DFT results

Crystal, Symmetry, Functional, Remark, Mixing enthalpy with respect to Amm2 CaLaIrZn and Amm2 CaYIrZn [meV/atom]
Ca4Ir4LaY3Zn4, "C2, #5", HSEsol+SOC, doubtful: it includes the strain energy of another functional's geometry, 1.347